r2SCAN gives an In atom (with a share of the trapped electrons; neighbours O at 2.08, 2.22, 2.26, 2.45 and 2.46 Å; nearest metal Zn at 2.58 Å; 4.91 Å from the defect) at interstitial H (charge -1; as a hydroxyl; nearest metals Zn at 2.4 Å, Ga at 2.4 Å, Zn at 2.4 Å, Zn at 2.7 Å and Ga at 3.1 Å) in In-Ga-Zn oxide (amorphous, 2:1:3 metal atomic ratio) (remark: not checked against measurements; a learned potential made the glass; it may ionize in a larger cell; metals trap two of the electrons, and in HSE06 such forms are almost never as stable as charge +1; without the cell's charged background, about 0.2 eV higher per unit of positive charge; with the core hole its sign may differ) an In 1s XPS binding energy shift (initial-state approximation) referenced to the mean of all In sites in the defect-free film of -0.24 eV and an In 1s BE shift (initial state only, same atom, defective minus pristine) of -0.36 eV.

r2SCAN gives an In atom (with a share of the trapped electrons; neighbours O at 2.07, 2.15, 2.23 and 2.28 Å; nearest metal In at 2.83 Å; 3.31 Å from the defect) at interstitial H (charge -1; as a hydroxyl; nearest metals In at 2.6 Å, In at 3.0 Å, In at 3.0 Å, In at 3.3 Å and In at 3.3 Å) in amorphous In-Zn oxide (In:Zn = 5:1) (remark: not checked against measurements; a learned potential made the glass; the structure isn't a minimum in HSE06; it may ionize in a larger cell; metals trap two of the electrons, and in HSE06 such forms are almost never as stable as charge +1; includes a lasting rearrangement of the glass; without the cell's charged background, about 0.2 eV higher per unit of positive charge; with the core hole its sign may differ) an In 1s XPS binding energy shift (initial-state approximation) referenced to the mean of all In sites in the defect-free film of 0.54 eV and an In 1s BE shift (initial state only, same atom, defective minus pristine) of 0.65 eV.